Calculated properties

r²SCAN with semicore states run on a-InGaZnO₄ at a low density of 5.24 g/cm³, Ga atom (bonded to 4 O at 1.80 to 1.90 Å), quenched sample no. 3, free of defects (remark: such values missed their lab check; a learned potential made the glass) finished: ⁷¹Ga QCC (C_Q) = 21.0 MHz